Simulation summary

formula  system  theory  remark  result
amorphous mixed oxide of indium, gallium and zinc in the atomic proportions 2:1:2  O atom (bonded to 1 In, 1 Ga and 1 Zn; 3.58 Å from the defect) at an O vacancy (charge +2; the missing O was bonded to 3 In; nearest metals In at 2.5 Å, In at 2.5 Å, In at 2.5 Å, In at 3.3 Å and Zn at 3.4 Å)  r2SCAN  such values missed their lab check; a learned potential made the glass; includes a lasting rearrangement of the glass  quadrupole coupling C_Q of ¹⁷O -2.74 MHz; field-gradient asymmetry η 0.88
amorphous InGaZnO4 with a low mass density of 5.24 g cm⁻³  O atom (bonded to 2 In, 1 Ga and 1 Zn; 3.73 Å from the defect) at an O vacancy holding two H (charge +2; as one H on metal and a hydroxyl; the missing O was bonded to 2 Ga and 2 Zn; nearest metals Ga at 1.8 Å, Ga at 1.9 Å, Zn at 2.6 Å, Zn at 3.4 Å and Zn at 3.6 Å)  r2SCAN  such values missed their lab check; a learned potential made the glass; includes a lasting rearrangement of the glass  quadrupole coupling C_Q of ¹⁷O -2.00 MHz; field-gradient asymmetry η 0.61
a-GaZnO (Ga:Zn = 1:2)  O atom (bonded to 2 Ga and 2 Zn; 3.11 Å from the defect) at interstitial H (charge -1; as a hydroxyl; nearest metals Ga at 2.3 Å, Zn at 2.3 Å, Zn at 2.4 Å, Zn at 2.6 Å and Zn at 2.7 Å)  LAK on r2SCAN geometries  such values missed their lab check; a learned potential made the glass; metals trap two of the electrons, and in HSE06 such forms are almost never as stable as charge +1; includes a lasting rearrangement of the glass; the sign means little, as η is near 1  quadrupole coupling C_Q of ¹⁷O 3.47 MHz
amorphous mixed oxide of indium, gallium and zinc in the atomic proportions 2:1:1  O atom (bonded to 3 Ga; to 2 Ga and 1 Zn without the defect; 2.82 Å from the defect) at interstitial H (charge +1; as a hydroxyl; nearest metals Ga at 2.3 Å, In at 2.4 Å, Ga at 2.5 Å, Ga at 2.8 Å and In at 3.0 Å)  HSE06 on r2SCAN geometries  such values missed their lab check; a learned potential made the glass  quadrupole coupling C_Q of ¹⁷O 5.08 MHz
amorphous mixed oxide of indium, gallium and zinc in the atomic proportions 5:1:3  O atom (bonded to 4 In; 3.82 Å from the defect) at an O vacancy holding one H (charge -1; as H on metal; the missing O was bonded to 1 Ga and 2 Zn; nearest metals Zn at 2.0 Å, Zn at 2.0 Å, Ga at 2.1 Å, In at 2.6 Å and Ga at 3.3 Å)  HSE06 on r2SCAN geometries  such values missed their lab check; a learned potential made the glass; metals trap two of the electrons, and in HSE06 such forms are almost never as stable as charge +1  quadrupole coupling C_Q of ¹⁷O 0.97 MHz
amorphous In-Ga oxide (In:Ga = 1:2)  O atom (bonded to 3 Ga at 1.86 to 1.92 Å), defect-free, quenched sample 1  LAK on r2SCAN geometries  such values missed their lab check; a learned potential made the glass  quadrupole coupling C_Q of ¹⁷O 4.58 MHz
amorphous mixed oxide of indium, gallium and zinc in the atomic proportions 1:1:2  O atom (bonded to 3 In and 1 Zn; 3.53 Å from the defect) at an O vacancy holding one H (charge +1; as H on metal; the missing O was bonded to 1 In, 1 Ga and 2 Zn; nearest metals Zn at 2.0 Å, Zn at 2.0 Å, In at 2.2 Å, Ga at 2.5 Å and Zn at 3.4 Å)  HSE06 on r2SCAN geometries  such values missed their lab check; a learned potential made the glass  quadrupole coupling C_Q of ¹⁷O -1.86 MHz
amorphous mixed oxide of indium, gallium and zinc in the atomic proportions 3:1:2  O atom (bonded to 3 In and 1 Ga; 3.06 Å from the defect) at an O vacancy (charge 0; the missing O was bonded to 1 In, 1 Ga and 2 Zn; nearest metals Ga at 1.7 Å, Zn at 1.8 Å, Zn at 1.9 Å, In at 2.6 Å and Ga at 3.3 Å)  HSE06 on r2SCAN geometries  such values missed their lab check; a learned potential made the glass  quadrupole coupling C_Q of ¹⁷O 3.25 MHz